DFT results

WC predicts that HZO (I4_1/a, no. 88) (remark: doubtful: it includes the strain energy of another functional's geometry) has an energy relative to the Pc structure of 15.77 meV/atom.
SCAN gives M'-lutetium tantalate (P2/c, no. 13) (remark: doubtful: it includes the strain energy of another functional's geometry) an energy relative to the Pc structure of -32.63 meV/atom.